Mg-doped tetragonal (P42/nmc) ZrO2 with Mg on 3.12% of cation sites and compensating vacancies on 1.56% of O sites (lattice-matched to the polar phase's (001) plane under -1% biaxial strain, own minimum-energy orientation, cation disorder from a single Zr31MgO63 SQS) was studied in HSE06 on r2SCAN+rVV10 geometries (remark: not checked against measurements), where its computed energy gap (counting any defect levels) equals 5.63 eV. Within PBE0-D3(BJ), the gas-phase reaction BMe(OMe)2 → B(OMe)2 + Me is found to have a R(B-C_LG) in the reactant, LG = leaving group of 1.570 angstrom, a total Wiberg-Mayer bond order to the dissociating ligand of 0.99, a relaxed stretching force constant of the bond being broken of 377 N/m, an atoms-in-molecules (AIM) charge on the leaving ligand in the reactant of -0.65 e and an electronic bond dissociation energy without fragment relaxation of 494 kJ mol⁻¹. Within rev-vdW-DF2, the band of the bend of NH bonded to two Si (mixed with the torsion of OH bonded to Si; bend of OH bonded to Si; the lower in wavenumber of 2 such; 9 modes per cell) on β-Si3N4(0001) with OH and NH coverages of 6.0 and 6.0 nm⁻² (supercell cross-section 1.5 nm²) (remark: not checked against measurements) is found to have an out-of-plane IR intensity per cell of 18 km/mol. Sn ad-cluster of 5 atoms on Mo(110) (putative global minimum, unreacted with the surface) was studied in RPBE (remark: the same calculation in r2SCAN+rVV10 missed its lab check), where its binding energy per atom relative to isolated adatoms (positive = bound) equals 0.06 eV, its energy to remove one atom from the cluster as an isolated adatom equals -0.06 eV, its average energy per atom needed to remove all atoms of the cluster from the surface to vacuum as free atoms equals 3.93 eV and its binding energy relative to separate adsorbed clusters of 3 and 2 atoms (positive if bound) equals -0.10 eV. Within HSE06, N(O)-V(In) in monoclinic ZnGaInO4 (#10) (cation-ordered structure, lowest-energy configuration for each charge state) (remark: the supercell may bias an open shell's anisotropy; not checked against measurements) is found to have a ΔE_f (q = 0) at a hydrostatic volume change ΔV/V_0 = -1.5% of 127 meV, a ΔE_f (q = 0) at a hydrostatic volume change ΔV/V_0 = +1.5% of -160 meV, a change in defect formation energy at -2% biaxial strain in the (001) plane for charge state 0 of -307 meV, a change in defect formation energy at +2% biaxial strain in the (001) plane for charge state 0 of 86 meV, a ΔE_f (q = 0) at -1% strain under uniaxial stress along [100] of -19 meV and a ΔE_f (q = 0) at +1% strain under uniaxial stress along [100] of 6 meV. Within PBE0-D3(BJ)//ωB97X-D3(BJ), gaseous AlCpCl (name: chloro(cyclopentadienyl)aluminium) (remark: not checked against measurements) is found to have a vertical ionization energy of 7.18 eV, an AIE of 5.93 eV, a vertical electron affinity of 0.78 eV, an AEA (anion rearranges) of 1.69 eV and a vertical detachment energy (VDE) of the structurally rearranged anion of 2.88 eV. Within transition-state theory on rev-vdW-DF2//r2SCAN+rVV10, the reaction O-H* + PH3 → O-PH2* + H2 on a-SiO2 with an OH site density of 4.1 sites/nm² (1.45 nm² periodic slab, gas held at 10 Pa) (remark: this method missed its lab check on sticking probabilities; one patch of a glass that a learned potential made; the slab has a lower form) is found to have a log10(net TOF / s⁻¹) at 150 °C, without competing reactions of -27.0, a log10(net TOF / s⁻¹) at 250 °C, without competing reactions of -21.8, a log10(net TOF / s⁻¹) at 350 °C, without competing reactions of -18.1 and a log10(net TOF / s⁻¹) at 450 °C, without competing reactions of -15.5. Within r2SCAN+rVV10//rev-vdW-DF2, the SiH4 adsorbate on the Ni/Si-terminated NiSi(111) slab with a pre-existing Si adlayer of 2.6 atoms nm⁻² (cell cross-section 1.16 nm^2) (remark: the same calculation in rev-vdW-DF2 missed its lab check on clean surfaces) is found to have a binding energy to the surface (negative if bound) of -0.23 eV and a change in adsorption energy relative to the clean surface (positive = weaker binding) of 0.06 eV. vacancy-compensated Sr-doped Pca2₁ Hf0.5Zr0.5O2, Sr on 3.12% of cation sites and vacancies on 1.56% of O sites (biaxially strained (-1%) (001) film, one Zr16Hf15SrO63 special quasi-random supercell, monodomain state, direction 1 the long axis and direction 3 the polar axis, with P measured from fluorite) was studied in r²SCAN (remark: not checked against measurements), where its piezoelectric modulus d33,f of a laterally clamped film along the surface normal equals -2.65 pm/V. Within GGA-PBEsol, the band of the antisymmetric B-H stretch of BH2 bonded to two Ge (one mode per cell) at the reacting site after the step BH3(g) → BH2* + H* (at the two atoms of one dimer (bare Ge and bare Ge)) on clean, 2×1-reconstructed (001) face of silicon (supercell cross-section 2.4 nm²) (remark: the product may have lower forms) is found to have an average length of the stretching bonds of 1.210 angstrom. solid Mo(C8H10)(CO)3 (C8H10 has SMILES Cc1cccc(C)c1) (molecular crystal, P21/m symmetry, primitive-cell Z = 2, hypothetical structure with the Cr analogue as template) was studied in rev-vdW-DF2, where its mean Mo-C bond length equals 2.248 angstrom, its shortest non-bonded O...H distance between molecules equals 2.34 angstrom, its shortest non-bonded C...H distance between molecules equals 2.62 angstrom, its shortest non-bonded O...C distance between molecules equals 3.14 angstrom and its shortest non-bonded Mo...C distance between molecules equals 4.19 angstrom. Within ωB97X-D3(BJ), the gas-phase complex formed between HN(CH3)2 and cyclic OSiH2OSiH2OSiH2OSiH2 before they react to yield CH3N(CH3)SiH2OSiH2OSiH2OSiH2OH (singlet; second reactant: a molecular model of a siloxane ring of four Si; surface modeled: silica) is found to have a r(Si–N) for the bond made in the reaction of 2.20 angstrom and a bond order (Mayer) of the Si–N bond formed on going from reactants to products of 0.39. Within r2SCAN+rVV10, thiophene adsorbed on bare Ru(0001) (coverage 0.99 per nm², reacted: its S on 2 Ru, 1 of its C on 3 Ru, 3 of its C on 1 Ru, 1 of its H on 1 Ru, rearranged, and in the adsorbate 1 S-C bond opened) (remark: this method missed its lab check; other products may be lower) is found to have a reaction energy for chemisorption from the gas, with reaction at the surface (negative = exothermic) of -4.19 eV. Within r2SCAN+rVV10 on rescaled rev-vdW-DF2 geometries, a single B-for-Ti substitution 4.2 Å deep in the Si-terminated C49-TiSi2(021) slab (axes a < c < b, B relaxes off the site) (remark: the same calculation in rev-vdW-DF2 missed its lab check on pure metals; the real surface would probably be partly covered by its own adatoms; metastable, as a structure with a displaced host atom lies lower) is found to have a substitution energy E_sub with BH3 gas minus 3/2 H2 as the B reservoir and solid Ti as the Ti reservoir of 3.67 eV. N on O's site in amorphous Ga-Zn oxide (Ga:Zn = 5:1) (at an O site originally bonded to Ga at 1.84 Å, Ga at 1.86 Å, Zn at 2.03 Å) was studied in r²SCAN (remark: a learned potential made the glass; not checked against measurements, and a related check on crystals missed; a single hole may be bound too weakly; one site in one model), where its effective Hubbard correlation energy U of the defect equals 0.41 eV. Al(C2H5)(ads) → Al(ads) + C2H5(ads) on IrAl(110) with mixed Al/Ir termination was studied in optB88-vdW//rev-vdW-DF2 (remark: the same calculation in rev-vdW-DF2 missed its lab check; a much lower path may exist), where its activation energy from the adsorbed reactant equals 1.55 eV. Within CCSD(T)//PBE0-D3(BJ), the gas-phase reaction SiEt4 + H2O → SiEt3(OH) + C2H6 is found to have a reaction enthalpy change, ΔH_rxn (298 K) of -102.4 kJ mol⁻¹. The etch step (*Ge)2(*SiH)GeH + Br(g) → (*Ge)2(*SiH)Ge• + HBr(g) (Br• taking H) on Si0.5Ge0.5(100)-(2×1), with one H on each dimer atom (1.22 nm² cell) was studied in HSE06-D3(BJ)//r2SCAN+rVV10 (remark: not checked against measurements; one random arrangement of the alloy), where its desorption energy of the gas-phase product equals 0.33 eV. Within HSE06, B(Ga)-N(i) in hexagonal GaN (charge +1, spin 1, about Cs symmetry, nucleus: B with 4 N at 1.60 to 1.65 Å, part of the defect, 1.61 Å from the atom with the most spin) is found to have a ¹¹B nuclear quadrupole coupling eQV_zz/h of 1.04 MHz, an electric field gradient asymmetry parameter of 0.52, a site spin magnetisation (Voronoi-cell integration) of 0.055 electrons, a spin-up minus spin-down s occupation in the atom's PAW sphere of 0.008 electrons and a l = 1 component of the spin population in the atom's PAW sphere of 0.035 electrons. Re(Ni) in CaF2-type NiSi2 was studied in RPBE (remark: not checked against measurements), where its isotropic elastic dipole (positive for lattice expansion) equals 3.8 eV. Within r2SCAN + transition-state theory with r2SCAN vibrations, the Si adatom on the terminating Si layer of I4/mmm-phase Pt2Si(001) (unreconstructed surface, lowest-energy termination) (remark: this method missed its lab check on pure metals' adatoms; this ideal face wouldn't be stable in equilibrium) is found to have a log10 D of the defect itself, not weighted by its concentration, in cm²/s at 300 °C of -4.8, a common logarithm of the surface mass-transport product δD (cm³/s) in stoichiometric material at 100 °C of -39.9, a common logarithm of the surface mass-transport product δD (cm³/s) in stoichiometric material at 300 °C of -29.7 and a common logarithm of the surface mass-transport product δD (cm³/s) in stoichiometric material at 400 °C of -26.9. the Σ3 (111)[1-10] symmetric tilt CSL boundary in CsCl-type RuAl with Ru substituted by P (solute coverage of one atom per 0.62 nm²) was studied in GGA-PBEsol (remark: not checked against measurements), where its minimum segregation energy over all sites, relative to a substitutional site in bulk RuAl (negative if bound) equals -1.81 eV. Within RPBE//rev-vdW-DF2, the reaction Ir(cod)* + O* → Ir* + cyclo[CH(O)CH2CH2CHCHCH2CH2CH]* on Ir(211) (cod: 1,5-cyclooctadiene) (remark: a much lower path may exist; only an estimate, as no saddle converged; further bonds break past the saddle) is found to have an E_TS − E_IS, with the reactants adsorbed separately as the initial state of 3.46 eV. The reaction O-H* + MoO2Cl2 → O-MoO2Cl* + HCl at a full inhibitor layer of CF3C2H4SH (bound by CF3C2H4SH + OH* → C3H4SF3* + H2O; 2.7 per nm²), less one molecule per cell, on amorphous Al2O3 with 7.2 OH per nm² (1.11 nm² cell) was studied in r2SCAN+rVV10 (remark: not checked against measurements; one patch of a glass that a learned potential made; the slab has a lower form), where its reaction energy before product desorption, relative to the separated reactants equals -0.82 eV and its reaction energy including product desorption, relative to the separated reactants equals -0.50 eV.